HSE06 run on Ti3Ge2SiN8 (space group R3m), at the lattice parameters of Sn3Ge2SiN8 finished: computed smallest valence-to-conduction band gap at the same k-point = 0.571 eV
r2SCAN run on ordered Mg0.5Cd0.5S (space group P4/mmm), pressure: 6 GPa finished: computed smallest valence-to-conduction band gap at the same k-point = 2.253 eV
GW (G0W0@PBE) run on ordered In0.25Al0.75N (space group Pm), +3% equibiaxial strain in (001) finished: computed smallest valence-to-conduction band gap at the same k-point = 3.207 eV
PBEsol run on SrHOCl (space group C2/m) finished: computed smallest valence-to-conduction band gap at the same k-point = 4.807 eV
r2SCAN run on Mg2Cd5S5Se2 (space group Cm) finished: computed smallest valence-to-conduction band gap at the same k-point = 1.730 eV
DSH run on Xe (space group Fm-3m), pressure: 4 GPa finished: computed smallest valence-to-conduction band gap at the same k-point = 9.330 eV; vs experiment: Xe (fcc, Fm-3m) at ambient pressure: band gap = 9.3 eV
optB88-vdW run on NiPbH6 (space group R-3m) finished: computed smallest valence-to-conduction band gap at the same k-point = 2.396 eV
M05-2X run on C7H5Br2NO2 (space group P-1), [010] axis strained uniaxially by +1% finished: computed smallest valence-to-conduction band gap at the same k-point = 6.493 eV